{"compound": "4H-SiC", "space_group": "P6_3mc, hexagonal", "system": "C_Si-C_Si complex, 4H, q = +2, Si site (4 × C at 1.88–1.89 Å)", "method": "r²SCAN", "remark": "such values missed their lab check", "defect-induced change in the 1s binding energy of one carbon atom 2.9 Å from the center of the defect (initial-state model, relative to the perfect crystal) [eV]": 1.95, "defect-induced change in the 1s binding energy of one carbon atom 3.4 Å from the center of the defect (initial-state model, relative to the perfect crystal) [eV]": 2.40}
{"compound": "Al,W-codoped polar orthorhombic HfO2 (Pca2₁) with 6.25% Al and 3.12% W on the cation sites", "system": "zero external stress, one Hf29Al2WO64 SQS supercell, one domain, index 1 for the long axis and 3 for the polar axis, pointing along P relative to fluorite", "method": "HSE06", "remark": "not checked against measurements", "33 component of the piezoelectric stress tensor e [C/m2]": -2.03, "31 component of the piezoelectric stress tensor e [C/m2]": -3.47, "32 component of the piezoelectric stress tensor e [C/m2]": -1.84, "15 component of the piezoelectric stress tensor e [C/m2]": -0.70, "24 component of the piezoelectric stress tensor e [C/m2]": 0.50}
{"compound": "dehydrated a-SiO2 (strained, exposed Si sites, 1.4 free OH nm⁻²)", "system": "surface Si atom (bonded to 4 O, and to O of the adsorbate; 1.5 Å below the adsorbate-free surface's top heavy atom) beside intact adsorbed O3, adsorption density 0.69 nm⁻²", "method": "r2SCAN on r2SCAN+rVV10 geometries", "remark": "one small patch, and a learned potential made the glass; the surface is metastable, as it has a lower form; less sure, as electrons probably drifted into a level that the hole pulls down", "Bader atomic charge q(Si) in the core-hole final state, hole charge counted [e]": 3.38}
{"compound": "thermal ALD of PtSi on Si-terminated PtSi(011) (axes b < a < c) from Pt(CH3)2(cod), then Si2Cl6, then H2", "system": "doses: 10 Pa for 2 s then 100 Pa for 10 s then 100 Pa for 10 s, with 5 s purges, cod: 1,5-cyclooctadiene", "method": "a mean-field microkinetic model on RPBE//rev-vdW-DF2 (worse than guessing on published processes)", "remark": "this model missed its lab check; growth from the precursor alone may be false; the model has no sink for the precursor's carbon, so any that stays limits growth; some by-products' volatility is assumed; no growth of PtSi; that may be false, as this functional puts deposition too far uphill", "net Pt growth per cycle at 200 °C [atoms/nm²]": 0.00, "net Si growth per cycle at 200 °C [atoms/nm²]": 0.00}
{"compound": "hexagonal BN", "system": "B_N-O_N complex, at the experimental lattice parameters, charge state -1", "method": "r²SCAN", "q_Bader(N) for one atom 3.9 Å from the defect center [e]": -2.21}
{"compound": "MgAl2O4 spinel", "space_group": "Fd-3m, cubic", "system": "Pd_i center", "method": "r²SCAN", "remark": "the spin is unsure; a lower state may be missing", "Pd local moment for q = +2 (PAW sphere) [μB]": 1.28, "Pd local moment for q = +1 (PAW sphere) [μB]": 0.70}
{"compound": "amorphous In-Ga mixed oxide with a molar In-to-Ga ratio of 1:2", "system": "Ga atom (bonded to 4 O; to 5 O without the defect; 3.11 Å from the defect) at interstitial H (charge -1; as a hydroxyl; nearest metals Ga at 2.4 Å, In at 2.6 Å, Ga at 2.7 Å, Ga at 2.8 Å and Ga at 3.1 Å)", "method": "LAK on r2SCAN geometries", "remark": "such values missed their lab check; a learned potential made the glass; metals trap two of the electrons, and in HSE06 such forms are almost never as stable as charge +1; includes a lasting rearrangement of the glass", "⁷¹Ga QCC (C_Q) [MHz]": 15.7}
{"compound": "cubic Y2O3", "system": "V_Y center, Y site with 6 O ligands, mean bond length 2.28 Å, net spin moment 1 μB when the charge is 0 and 0 μB when it is -1", "method": "HSE06", "remark": "one charge is never the lowest (negative U); such barriers missed their lab check, and real ones can be far lower", "classical thermal barrier for electron capture from the 1D configuration-coordinate model, starting charge state 0 [eV]": 0.71, "Marcus activation energy for electron capture by the defect in charge state 0 [eV]": 0.68}
{"compound": "the aqueous cleavage of the B-O bond of BF2-OSi(OH)3 (a cluster model of borosilicate glass) by F⁻", "system": "3 further explicit waters, etchant at 1 mol/L, associative path", "method": "LC-ωPBE-D3(BJ)/SMD//B3LYP-D4", "remark": "this method missed its lab check", "ΔGIM relative to the sum of the isolated reactants (adduct intermediate, T = 25 °C) [kJ/mol]": -47.2}
{"compound": "Sc,Mo-codoped polar orthorhombic ZrO2 (Pca2₁) with 12.5% Sc and 6.25% Mo on the cation sites", "system": "no applied stress, one SQS realization with cell contents Zr26Sc4Mo2O64", "method": "LDA", "tr(ε^S)/3 (static, relative)": 26.0, "static dielectric constant along the long a axis at fixed strain": 21.8, "b-axis static k value at fixed strain": 28.2, "static dielectric constant parallel to the polarization axis c at constant strain": 28.1}
{"compound": "aluminum antimonide AlSb", "space_group": "F-43m, cubic", "system": "cleavage along the (100) plane, cleaved between atomic layers 1.54 Å apart, one surface Al-terminated and the other Sb-terminated", "method": "r²SCAN", "broken-bond density [per nm²]": 10.5, "longitudinal elastic constant normal to the plane [GPa]": 86}
{"compound": "intermediate of the gas-phase protolysis Pt(CH3)2CpI + HI → Pt(CH3)CpI2 + CH4", "system": "singlet PES, new H–C bond alongside the initial Pt–C bond, without any other reacting bonds", "method": "ωB97M-V//ωB97X-D3(BJ)", "remark": "not checked against measurements", "ΔH_298 with respect to the isolated reactants [kJ/mol]": 100.5}
{"compound": "rhombohedral InGaZnO4 (R3m) with Re substituting for 11.1% of the In (1.4×10²¹ dopants per cm³)", "system": "crystal with separate Ga and Zn layers, neutral dopants in a periodic supercell, undoped r2SCAN lattice parameters, without SOC", "method": "TASK on r2SCAN geometries", "remark": "the same calculation in HSE06 missed its lab check", "Moss–Burstein shift from rigid-band filling of the pure host to the same electron concentration [eV]": 1.265, "rigid-band electron optical effective mass of the undoped host at equal carrier density [mₑ]": 0.476, "unscreened plasma frequency ħω_p (rigid-band model of the undoped host, same electron density) [eV]": 1.99}
{"compound": "niobium nitride Nb4N3", "space_group": "I4/mmm, tetragonal", "system": "Cl_i center, p(HCl) = p(H2) = 1 bar, assuming no compound formation", "method": "PBEsol on rescaled r2SCAN geometries", "remark": "not checked against measurements", "log10 of the equilibrium concentration of dissolved Cl in atoms per host atom at 100 °C": -52.8, "log10 of the equilibrium concentration of dissolved Cl in atoms per host atom at 400 °C": -31.9, "log10 of the equilibrium concentration of dissolved Cl in atoms per host atom at 800 °C": -22.2}
{"compound": "bare TiN(100)", "system": "surface Ti atom (bonded to 5 N, and to C of the adsorbate; 0.1 Å below the adsorbate-free surface's top heavy atom; one of 4 alike) beside intact adsorbed CoCp(CO)2, coverage 0.86 per nm²", "method": "PBEsol ΔSCF on r2SCAN+rVV10 geometries", "remark": "its lab check passed, but had no case like this; partly dissociated, with a bond stretched by over 18%; its calibration, in a metal, may not carry over", "BE(Ti 2p3/2) relative to the Fermi edge with single-line experimental calibration [eV]": 454.89}
{"compound": "loss of the neutral Me-amd ligand on electron-impact ionization of AlCl2(Me-amd) vapor, giving AlCl2⁺ and 2 e⁻", "system": "Me-amd: N,N'-dimethylacetamidinato", "method": "CCSD(T)//ωB97X-D3(BJ)", "remark": "not checked against measurements", "thermochemical threshold at 0 K [eV]": 13.21}